Ag₂SrS₂ in Fddd, sodium incorporated on the strontium sublattice (NaSr), 1-in-6 replacement by DFT-HSE06 (remark: doubtful: it includes the strain energy of another functional's geometry) -> substitution energy E_sub 3.91 eV
SnHgAs₂ in I4̄2d, germanium incorporated on the tin sublattice (GeSn), 1-in-8 replacement by MACE-MPA-0 (machine-learned potential) -> substitution energy E_sub 0.19 eV
Al₄CuNiRu₂ in Cm, platinum incorporated on the nickel sublattice (PtNi), 1-in-4 replacement by DFT-PBEsol -> substitution energy E_sub -0.75 eV
ordered Rb₀.₈K₀.₂H in R3̄m, barium incorporated on the rubidium sublattice (BaRb) (site 2 of 2), 1-in-12 replacement by DFT-HSE06 (remark: doubtful: it includes the strain energy of another functional's geometry) -> substitution energy E_sub 0.31 eV
D03 Fe₃Ge, nickel incorporated on the germanium sublattice (NiGe), 1-in-8 replacement by optB88-vdW (remark: doubtful: it includes the strain energy of another functional's geometry) -> substitution energy E_sub 0.89 eV
ZrPtGe in P63mc, Al substituting for Ge, 1 in 12 by PET-OMat-S (machine-learned potential) -> substitution energy E_sub -0.18 eV
ordered BeSnP₁.₅As₀.₅ in C2, silicon incorporated on the tin sublattice (SiSn), 1-in-12 replacement by DFT-PBEsol -> substitution energy E_sub -0.30 eV
CaLa2Ag6 in P6/mmm, Zr substituting for La, 1 in 6 by r2SCAN+SOC -> substitution energy E_sub 1.37 eV
ordered Ga₀.₈Al₀.₂P₀.₆As₀.₄ in R3m, silicon incorporated on the gallium sublattice (SiGa) (site 1 of 4), 1-in-16 replacement by SevenNet-l3i5 (machine-learned potential) -> substitution energy E_sub 0.65 eV
TaSi₂ in P3₂12, chromium incorporated on the silicon sublattice (CrSi), 1-in-18 replacement by DFT-r2SCAN -> substitution energy E_sub 1.66 eV
AlB2-type TiB2 in P6/mmm, P substituting for B, 1 in 16 by DFT-PBEsol -> substitution energy E_sub 2.46 eV
In₃Hf₅ in P6₃/mcm, tantalum incorporated on the hafnium sublattice (TaHf) (8-fold site), 1-in-20 replacement by PET-OMAD-S (machine-learned potential) -> substitution energy E_sub 0.44 eV
SnPtTi₆ in Pm3̄, gold incorporated on the platinum sublattice (AuPt), 1-in-4 replacement by BEEF-vdW (remark: doubtful: it includes the strain energy of another functional's geometry) -> substitution energy E_sub 1.07 eV
ordered Sn₀.₂Si₀.₈ in C2/c, arsenic incorporated on the silicon sublattice (AsSi) (site 2 of 4), 1-in-24 replacement by r2SCAN+rVV10 (remark: doubtful) -> substitution energy E_sub 0.16 eV
Sc6Al2CO in Fm-3m, Si substituting for Al, 1 in 8 by DFT-PBEsol -> substitution energy E_sub -0.42 eV
AlB2-type NbB2 in P6/mmm, In substituting for Nb, 1 in 8 by DFT-PBEsol -> substitution energy E_sub 5.68 eV
LuCuIn in P31m, Zr substituting for Lu, 1 in 9 by DFT-PBEsol -> substitution energy E_sub 0.44 eV
ordered Hf₀.₂₅Ti₀.₇₅As₀.₅P₀.₅ in P3m1, carbon incorporated on the phosphorus sublattice (CP) (next to 6 Ti), 1-in-8 replacement by DFT-PBEsol -> substitution energy E_sub 1.42 eV
K2AgCuTe2 in P-6m2, Ra substituting for K, 1 in 8 by DFT-PBEsol (remark: doubtful) -> substitution energy E_sub -0.13 eV
LaYSbBi in R3m, arsenic incorporated on the antimony sublattice (AsSb), 1-in-7 replacement by DFT-HSE06 -> substitution energy E_sub -0.48 eV
Ir₃La₂MgGe₄ in P4̄m2, indium incorporated on the magnesium sublattice (InMg), 1-in-4 replacement by PET-OMat-S (machine-learned potential) -> substitution energy E_sub 0.53 eV
SrCuBi in P4/nmm, La substituting for Sr, 1 in 8 by DFT-PBEsol -> substitution energy E_sub -0.09 eV
In₄Rh₂Sc₃ in P6̄, gallium incorporated on the indium sublattice (GaIn) (12-fold site), 1-in-12 replacement by PET-OMat-S (machine-learned potential) -> substitution energy E_sub -0.35 eV
SnIn₂ZnAs₄ in I4̄2m, germanium incorporated on the arsenic sublattice (GeAs), 1-in-16 replacement by MACE-MPA-0 (machine-learned potential) -> substitution energy E_sub 0.73 eV
chalcopyrite MgSiP₂ in I4̄2d, yttrium incorporated on the magnesium sublattice (YMg), 1-in-10 replacement by DFT-PBEsol -> substitution energy E_sub 0.17 eV
CuAu₄Sr₂Si₃ in P4̄m2, nickel incorporated on the gold sublattice (NiAu) (site 2 of 3), 1-in-12 replacement by DFT-r2SCAN -> substitution energy E_sub 0.06 eV
L12 Rh₃Ta, lithium incorporated on the rhodium sublattice (LiRh), 1-in-24 replacement by PET-OMAD-S (machine-learned potential) -> substitution energy E_sub 1.13 eV
Si₆C in R3m, aluminum incorporated on the carbon sublattice (AlC) (site 1 of 2), 1-in-8 replacement by r2SCAN+SOC (remark: doubtful: it includes the strain energy of another functional's geometry) -> substitution energy E_sub -0.78 eV
ordered YAs₀.₂₅Sb₀.₇₅ in Cmmm, silicon incorporated on the arsenic sublattice (SiAs), 1-in-4 replacement by DFT-HSE06 (remark: doubtful: it includes the strain energy of another functional's geometry) -> substitution energy E_sub 2.44 eV
MnSb2S4 in P-1, N substituting for S (site 2 of 4), 1 in 16 by SevenNet-l3i5 (machine-learned potential) (remark: not the ground state; doubtful: it includes the strain energy of another functional's geometry) -> substitution energy E_sub 1.74 eV
ZnCd₅Se₃Te₃ in P3m1, bismuth incorporated on the tellurium sublattice (BiTe) (site 2 of 3), 1-in-9 replacement by r2SCAN+D4 -> substitution energy E_sub 2.19 eV
Na₂BSO₄F₃ in P1̄, lead incorporated on the sodium sublattice (PbNa) (next to 3 F and 3 O), 1-in-8 replacement by DFT (LDA) (remark: doubtful: it includes the strain energy of another functional's geometry) -> substitution energy E_sub 5.07 eV